Within r2SCAN+U, Tl2BaWF8 [P-1] is found to have a calculated Eg^dir of 2.46 eV and a calculated Eg^SOC of 2.28 eV.

Within DFT-r2SCAN, PbTh(PO4)2 [P-1, #2] is found to have a valence-band separation Ev1 − Ev2 of 0.05 eV.

Within DFT-r2SCAN, Sr2YPd4Sb3 [P-4m2, #115] is found to have a N(EF) of 0.57 per eV per atom.

Within DFT-r2SCAN, Mg6PdAu5 [Immm, #71] is found to have an abs. cross section per particle volume (small sphere in water, 400–700 nm) of 11 μm²/μm³ and an abs. cross section per particle volume (small sphere in water, 700–1350 nm) of 2.3 μm²/μm³.

Tl2MnF5·H2O [Cmcm, #63] was studied in r2SCAN+U+rVV10, where its hole effective mass along c equals 0.97 mₑ.

CuInO(PO4) [Pnma] was studied in DFT-HSE06, where its calculated Eg^dir equals 4.21 eV.

Sc8C3OSe3 [R-3m, #166] was studied in DFT-r2SCAN, where its free-carrier plasma frequency equals 2.58 eV, its rms Fermi velocity ⟨v_F²⟩^(1/2) equals 3.30 ×10⁵ m/s, its ρ0λ product equals 26.6 ×10⁻¹⁶ Ω m², its minimum plasma energy ħω_p equals 1.75 eV, its max. plasma freq. equals 2.91 eV and its ρλ product along the best axis equals 21.1 ×10⁻¹⁶ Ω m².

FeTa2Se4 [C2/m, #12] was studied in DFT-r2SCAN, where its logarithmic volume derivative of the magnetic moment equals 0.28 and its bulk modulus of elasticity equals 83.8 GPa.

CaAu6Zn2 [P6/mmm, #191] was studied in DFT-r2SCAN, where its N(EF) equals 0.36 per eV per atom.

Within r2SCAN+rVV10, Cs4SrSn3Te9 [R3, #146] is found to have an avg. Bader charge (Cs) of 0.78 e, an avg. Bader charge (Sr) of 1.49 e, an avg. Bader charge (Sn) of 0.78 e and an avg. Bader charge (Te) of -0.77 e.

RaAg2O4 [I4_1/a, #88] was studied in DFT-r2SCAN, where its electron density-of-states effective mass equals 28 mₑ, its conduction band effective density of states Nc at 300 K equals 3.7e+21 cm⁻³, its spacing of the two lowest CBs equals 0.00 eV, its hole effective mass mp* equals 5.5 mₑ, its hole density-of-states effective mass equals 12 mₑ and its effective density of states at the valence band edge at 300 K equals 1.1e+21 cm⁻³.

BaP3NO11 [P2_1/c, #14] was studied in DFT-HSE06, where its calculated Eg^dir equals 5.01 eV and its calculated Eg^SOC equals 5.00 eV.